vdW-DF run on GaIn6As7 (space group P1, triclinic), Ge replacing As (site 3 of 4), 1 out of 14 (remark: doubtful: it includes the strain energy of another functional's geometry) finished: ΔE_sub = 1.17 eV
HSE06 run on GaCuLaMg (space group F-43m, cubic), Cd replacing Mg, 1 out of 8 finished: ΔE_sub = 0.03 eV
TM run on stannite-type ZnCu2GeTe4, Sn replacing Cu, 1 out of 8 (remark: doubtful: it includes the strain energy of another functional's geometry) finished: ΔE_sub = 1.37 eV
PBEsol run on InVO4 (space group Cmcm), Se substituting for V, 1 in 6 finished: ΔE_sub = 7.14 eV
r²SCAN run on A15 Mo3Ge, Ta replacing Mo, 1 out of 24 finished: ΔE_sub = -0.39 eV
LDA run on SnInI3 (space group Cmcm, orthorhombic), Se replacing I (site 2 of 2), 1 out of 18 (remark: doubtful: it includes the strain energy of another functional's geometry) finished: ΔE_sub = 1.22 eV
r²SCAN run on Ti2CN (space group P-1, triclinic), O replacing C (site 1 of 2), 1 out of 6 finished: ΔE_sub = -3.53 eV
SevenNet-0 (machine-learned potential) run on CdCu2GeS2Te2 (space group Fmm2, orthorhombic), O replacing S, 1 out of 8 finished: ΔE_sub = -0.85 eV
PET-OMat-S (machine-learned potential) run on B3 BeS, Ge replacing S, 1 out of 27 finished: ΔE_sub = 5.53 eV
HSE06 run on D022 Al3Ta, Ag replacing Al (site 1 of 2), 1 out of 27 finished: ΔE_sub = 1.45 eV
SOGGA run on FeV3Hf2 (space group R-3m, rhombohedral), Sc replacing Hf, 1 out of 8 finished: ΔE_sub = 0.77 eV
PBEsol run on 2H-BaNiO3 (space group P63/mmc), Cu substituting for Ni, 1 in 6 finished: ΔE_sub = 2.15 eV
r2SCAN+rVV10 run on Sn3Mn2O8 (space group C2/m, monoclinic), N replacing O (next to 3 Sn), 1 out of 16 (remark: doubtful: it includes the strain energy of another functional's geometry) finished: ΔE_sub = 3.93 eV
PET-MAD-S 1.6 (machine-learned potential) run on NaBGeO4 (space group I-4, tetragonal), Pb replacing Na, 1 out of 8 finished: ΔE_sub = 2.99 eV
r2SCAN+D3(BJ) run on GaInPAs (space group Pmm2, orthorhombic), N replacing P (next to 2 Ga and 2 In), 1 out of 8 finished: ΔE_sub = 1.26 eV
r2SCAN+rVV10 run on HfAuAg (space group P4/nmm), Ga substituting for Au, 1 in 8 finished: ΔE_sub = 0.67 eV
BEEF-vdW run on Co2Al3Si (space group Fd-3m), Pd substituting for Co, 1 in 8 finished: ΔE_sub = 0.70 eV
r²SCAN run on InSbSnS (space group R3m, rhombohedral), Hg replacing In, 1 out of 8 (remark: doubtful) finished: ΔE_sub = 1.00 eV
SCAN+rVV10 run on Ta2As3P (space group C2/m, monoclinic), Sb replacing As (8-fold site), 1 out of 18 (remark: doubtful: it includes the strain energy of another functional's geometry) finished: ΔE_sub = 0.94 eV
r2SCAN+rVV10 run on Bi2RuLiO6 (space group P2_1/c, monoclinic), Sn replacing Bi, 1 out of 8 (remark: not the ground state; doubtful: it includes the strain energy of another functional's geometry) finished: ΔE_sub = -0.76 eV
r2SCAN+SOC run on Mg4IrPtAl2 (space group P-6m2), Pd substituting for Pt, 1 in 4 finished: ΔE_sub = 1.00 eV
vdW-DF3-opt2 run on Ag2Pd9Pt (space group P4/mmm, tetragonal), Cd replacing Ag, 1 out of 4 (remark: doubtful: it includes the strain energy of another functional's geometry) finished: ΔE_sub = -0.99 eV
r²SCAN run on orthorhombic ZnGeN2 (space group Pna2_1, orthorhombic), B replacing Ge, 1 out of 8 finished: ΔE_sub = 1.17 eV
PBEsol run on Al6Fe (space group Cmcm, orthorhombic), Sn replacing Fe, 1 out of 4 finished: ΔE_sub = 3.86 eV